DFT results

SiU(010) slab (space group Pnma, no. 62), 3.5 Å film; PBEsol; work function: 4.51 eV
Ca2Ga3Pd4Sn (space group P-4m2, no. 115); r²SCAN+SOC; density of states within about 0.4 eV of the Fermi level: 0.452 states/eV per atom
Al4Ni3Ru (space group P4/mmm, no. 123); PET-OMat-S (machine-learned potential); lowest optical phonon at the zone centre (negative if imaginary): 106.0 cm⁻¹
Ag3Al2La (space group P6/mmm, no. 191); WC; density of states within about 0.4 eV of the Fermi level: 0.579 states/eV per atom
Al6As5P(100) slab (space group C2, no. 5), 17.9 Å film; vdW-DF-cx; electron affinity: 4.34 eV
Ag4TeSe5 (space group I4/m), (110) surface, 18.5 Å film; PBEsol; surface energy: 0.46 J/m²
Al5Ba5P (space group P-6m2, no. 187), neutral vacant P site (Va_P), 44-atom cell; r2SCAN; density of states within about 0.4 eV of the Fermi level: 0.432 states/eV per atom
TiRhCoSn (space group F-43m), (110) surface, 8.7 Å film; PBEsol (remark: not the ground state); magnetic moment: 0.07 μB per atom